DFT results

TiBiCo2O6 [R3]
functional: PBEsol
volume: 10.6 Å³ per atom

AgBiPCl, free-standing 2D crystal
functional: HSEsol
remark: doubtful
ionization energy: 4.53 eV

CsKF2 [P4/mmm], on the lattice of CsRbF2
functional: PET-MAD-S 1.6 (machine-learned potential)
remark: without LO-TO splitting
highest zone-center phonon: 193 cm⁻¹

trigonal NiCuIn [P3m1]
functional: r²SCAN
density of states within about 0.2 eV of the Fermi level: 0.431 states/eV per atom

cristobalite-type boron orthophosphate, +1% [100] uniaxial strain
functional: GW (G0W0@PBEsol)
theoretical band gap: 10.57 eV

orthorhombic CsCu2Br3 [Cmcm], +1% [010] uniaxial strain
functional: r²SCAN
hole mass (harmonic mean over directions): 2.105 m_e
energy relative to the unstrained cell: 0.037 meV/atom
uniaxial stress, positive in tension: 0.104 GPa

trigonal Hg2ZnSTe2 [P3m1], at the lattice parameters of Cd2ZnSTe2
functional: PBE
mean distance to the nearest neighbour: 2.665 Å
mean distance from the Hg site to its 4 nearest neighbours: 2.778 Å

tetragonal CdZn2As2 [P-42m]
functional: SevenNet-0 (machine-learned potential)
lowest optical phonon at the zone centre (negative if imaginary): -73.25 cm⁻¹

rhombohedral Mg2CdHg3O6 [R3], under biaxial strain of +2% in the (0001) plane
functional: HSE06+D3(BJ)
remark: doubtful: it includes the strain energy of another functional's geometry
energy relative to the unstrained cell: 6.492 meV/atom

LaGaTe3 [P3m1]
functional: PBE+D3(BJ)
volume: 34.5 Å³ per atom

cadmium thiogallate (CdGa2S4)
functional: PBE
elastic constant C33: 54.37 GPa
elastic constant C44: 31.09 GPa
Poisson's ratio (Hill average): 0.258
longitudinal speed of sound in a polycrystal: 4.152 km/s
transverse speed of sound in a polycrystal: 2.370 km/s
elastic Debye temperature: 273.6 K
lab value: CdGa2S4 (phase not stated): Debye temperature 394 K (100 K, calorimetric, effective value from heat capacity at the stated temperature)

ZrAl3-type Pd3In, initial space group I4/mmm, form 1
functional: PBEsol
remark: doubtful
density of states within about 0.2 eV of the Fermi level: 0.369 states/eV per atom